Computed values

L10 MnGa [P4/mmm], (110) surface, 7.6 Å film; PBEsol; work function: 4.55 eV
WSeTe [Pnnm], nanosheet, N = 2 layers; GLLB-SC; hole mass (harmonic mean over directions): 0.444 m_e
α-SnO [P4/nmm], sheet, 1 layer; PBE+D3(BJ); electron affinity: 2.37 eV; vs lab value: SnO (P4/nmm): electron affinity 3.8 eV (printed film about 4 nm thick, UPS)
(11-20) NiAs-type vanadium phosphide surface, film thickness 12.4 Å; rev-vdW-DF2; density of states within about 0.2 eV of the Fermi level: 0.785 states/eV per atom
orthorhombic lithium magnesium nitride, neutral magnesium-site vacancy, 24-atom supercell, referenced to the pure elements; MACE-MPA-0 (machine-learned potential); defect formation energy: 3.05 eV
ordered MoS1.5Se0.5 [P3m1], neutral molybdenum-site vacancy (next to 3 S and 3 Se), 24-atom host supercell; PBE+D3(BJ); mean outward shift of the defect site's first shell of neighbours: -0.054 Å; largest shift of a host atom: 0.100 Å
ordered Ge0.75Si0.25 [P3m1], neutral silicon on the germanium site (next to 3 Ge and 1 Si), Ge-rich environment, 36 atoms per supercell; PET-OMat-S (machine-learned potential); defect formation energy: -0.08 eV
In2GaTe3 [P-3m1], neutral Te-on-In antisite, 24-atom cell; r2SCAN; mean outward shift of the defect site's first shell of neighbours: 0.086 Å; largest shift of a host atom: 0.100 Å
Ti3MoSe4Te4 [P3m1]; r2SCAN; density of states within about 0.4 eV of the Fermi level: 0.425 states/eV per atom
HfZr2N3 [P-3m1]; PBE; density of states within about 0.2 eV of the Fermi level: 0.296 states/eV per atom
BiSbSeTe2, Sn substituting for Sb in a sheet, 1 in 4; HSE06 (remark: doubtful: a missing or small moment may come from starting with too little spin, or none); work function: 4.90 eV
ordered Ga0.2Al0.8P [I-4m2]; MACE-MPA-0+D3(BJ) (machine-learned potential); energy of formation: -0.55 eV/atom
(11-20) ordered Cd0.5Zn0.5S surface [R3m], film thickness 7.9 Å; PBEsol; surface energy: 0.40 J/m2
ordered WS1.75Se0.25 [P3m1], arsenic-for-selenium substitution, 1 of 4 replaced; PBE+D3(BJ); lattice constant a: 3.170 Å; lattice constant c: 24.36 Å; mean distance from the doped site to its 3 nearest neighbours: 2.554 Å; change in volume per atom: -0.303 %
aluminum nitride (AlN), silicon-for-nitrogen substitution, 1 of 18 replaced; PBE; substitution energy: 8.15 eV
(110) zinc-blende ZnO surface, film thickness 11.3 Å; TPSS (remark: doubtful: it includes the strain energy of another functional's geometry); surface energy: 0.94 J/m2